Calculated properties

With PBEsol, we obtain for ScNiGa5 (space group P4/mmm) a basal-plane ρ_e-ph at 300 K of 11.01 micro-ohm cm, a ρ_c (phonon-limited, 300 K) of 25.95 micro-ohm cm, a λ_e-ph of 0.386 and an electron mean free path at 300 K of 9.020 nm.

Calculations on TaWMo2N4 (space group P-3m1) (at 6 GPa) with PBEsol yield a basal-plane ρ_e-ph at 300 K of 9.968 micro-ohm cm, a ρ_c (phonon-limited, 300 K) of 44.33 micro-ohm cm, a λ_e-ph of 0.594 and an electron mean free path at 300 K of 6.562 nm.

With r2SCAN, we obtain for Ag2Cu3Sr (space group P6/mmm) a basal-plane ρ_e-ph at 300 K of 16.43 micro-ohm cm, a ρ_c (phonon-limited, 300 K) of 6.026 micro-ohm cm, a λ_e-ph of 0.299 and an electron mean free path at 300 K of 12.41 nm.

With r2SCAN, we obtain for CuIr (space group P4/nmm) (on the lattice of AgCu) a basal-plane ρ_e-ph at 300 K of 26.08 micro-ohm cm, a ρ_c (phonon-limited, 300 K) of 28.95 micro-ohm cm, a λ_e-ph of 0.467 and an electron mean free path at 300 K of 5.538 nm.

Calculations on Ag4TiMg3 (space group P4/mmm) with r2SCAN yield a basal-plane ρ_e-ph at 300 K of 21.27 micro-ohm cm, a ρ_c (phonon-limited, 300 K) of 16.49 micro-ohm cm, a λ_e-ph of 0.276 and an electron mean free path at 300 K of 7.774 nm.

Calculations on NbZrCSi (space group P-3m1) with r2SCAN yield a basal-plane ρ_e-ph at 300 K of 31.99 micro-ohm cm, a ρ_c (phonon-limited, 300 K) of 40.17 micro-ohm cm, a λ_e-ph of 0.470 and an electron mean free path at 300 K of 5.310 nm.

Calculations on VTi2Si2 (space group P4/mbm) with r2SCAN yield a basal-plane ρ_e-ph at 300 K of 21.02 micro-ohm cm, a ρ_c (phonon-limited, 300 K) of 23.64 micro-ohm cm, a λ_e-ph of 0.187 and an electron mean free path at 300 K of 9.109 nm.

As measured, unstrained Ca (Fm-3m) has a resistivity of 3.6 μΩ cm (298 K, conductivity). As measured, unstrained Ca (fcc, Fm-3m) has a resistivity of 3.6 μΩ cm (295 K). Calculations on fcc calcium (-1.5% uniaxial strain along [111]) with PBEsol yield a basal-plane ρ_e-ph at 300 K of 10.37 micro-ohm cm, a ρ_c (phonon-limited, 300 K) of 11.15 micro-ohm cm, a λ_e-ph of 0.160 and an electron mean free path at 300 K of 14.30 nm.

With r2SCAN, we obtain for Mo2NbTaC3 (space group R3m) a basal-plane ρ_e-ph at 300 K of 52.52 micro-ohm cm, a ρ_c (phonon-limited, 300 K) of 103.8 micro-ohm cm, a λ_e-ph of 1.066 and an electron mean free path at 300 K of 1.987 nm.

Calculations on Mg3Y2Hf (space group P4/mmm) with r2SCAN yield a basal-plane ρ_e-ph at 300 K of 68.34 micro-ohm cm, a ρ_c (phonon-limited, 300 K) of 106.1 micro-ohm cm, a λ_e-ph of 0.379 and an electron mean free path at 300 K of 3.302 nm.

With r2SCAN, we obtain for Zr2MgC (space group R-3m) a basal-plane ρ_e-ph at 300 K of 20.67 micro-ohm cm, a ρ_c (phonon-limited, 300 K) of 34.07 micro-ohm cm, a λ_e-ph of 0.202 and an electron mean free path at 300 K of 12.03 nm.

Calculations on IrRh5 (space group P4/mmm) with PBEsol yield a basal-plane ρ_e-ph at 300 K of 5.045 micro-ohm cm, a ρ_c (phonon-limited, 300 K) of 5.621 micro-ohm cm, a λ_e-ph of 0.375 and an electron mean free path at 300 K of 7.662 nm.

Calculations on Cu2Ag (space group I4/mmm) with r2SCAN yield a basal-plane ρ_e-ph at 300 K of 2.483 micro-ohm cm, a ρ_c (phonon-limited, 300 K) of 2.562 micro-ohm cm, a λ_e-ph of 0.166 and an electron mean free path at 300 K of 31.91 nm.

With PBEsol, we obtain for V3Nb (space group P4/mmm) (remark: doubtful) a basal-plane ρ_e-ph at 300 K of 33.77 micro-ohm cm, a ρ_c (phonon-limited, 300 K) of 32.39 micro-ohm cm, a λ_e-ph of 1.772 and an electron mean free path at 300 K of 1.340 nm.

Calculations on VPtAl2 (space group P4/mmm) with r2SCAN yield a basal-plane ρ_e-ph at 300 K of 13.45 micro-ohm cm, a ρ_c (phonon-limited, 300 K) of 18.25 micro-ohm cm, a λ_e-ph of 0.245 and an electron mean free path at 300 K of 8.587 nm.

With r2SCAN, we obtain for La2PTe (space group P4/mmm) a basal-plane ρ_e-ph at 300 K of 22.38 micro-ohm cm, a ρ_c (phonon-limited, 300 K) of 26.78 micro-ohm cm, a λ_e-ph of 0.281 and an electron mean free path at 300 K of 9.180 nm.